First-principles data

1. InAl2BP4 in Pm, neutral Al vacancy (site 1 of 2), 32-atom cell: r2SCAN meta-GGA mean radial shift ⟨Δr⟩ of the defect's first neighbours (negative if inward) -0.264 Å, maximum host-atom displacement Δr$_{max}$ 0.688 Å